Computed values

r2SCAN+rVV10 run on hydroxylated rutile SnO2(110) with 4.7 terminal and 4.7 bridging OH groups per nm², reaction O-Sn(NMe2)3* → O-SnH(NMe2)2* + MeN=CH2 (β-hydride elimination; following O-H* + Sn(NMe2)4 → O-Sn(NMe2)3* + HNMe2; the grafted Sn is bonded to one O and one OH of the surface), cell cross-section 1.29 nm² parallel to the surface (remark: other bonds change too; sensitive to the slab's thickness) finished: d(Sn–H) at the TS (bond formed) = 1.87 Å, transition-state interatomic distance of the C–H bond broken in the reaction = 1.58 Å, transition-state interatomic distance of the Sn–N bond broken in the reaction = 2.32 Å, ν_i(TS), lower bound = 858 cm⁻¹